DFT results

r2SCAN+U+rVV10 predicts that K2CuMnCl5 (potassium copper manganese chloride) (space group #36) has a volume of 23.9 Å³ per atom.
DFT-r2SCAN gives the Ca-Ru-Ga compound Ca6RuGa2 (space group #189) a volume of 27.9 Å³ per atom.
r2SCAN+rVV10 predicts that Rb2NaMgCl5 (space group Cmc21) has a volume of 27.4 Å³ per atom.
DFT-r2SCAN gives the Zr-Ti-Ni compound ZrTiNi2 (space group #11) a volume of 15.0 Å³ per atom.
DFT-r2SCAN gives Li4Y3ScS8 (lithium yttrium scandium sulfide) (space group #166) a volume of 19.8 Å³ per atom.
r2SCAN+rVV10 gives HgZnTe2 (space group Pna21) a volume of 31.2 Å³ per atom.
DFT-r2SCAN predicts that the Fe-Rh-Pd compound Fe2RhPd5 (space group #55) has a volume of 14.3 Å³ per atom.
DFT-r2SCAN gives K4PaPu3O12 (potassium protactinium plutonium oxide) (space group #139) a volume of 15.8 Å³ per atom.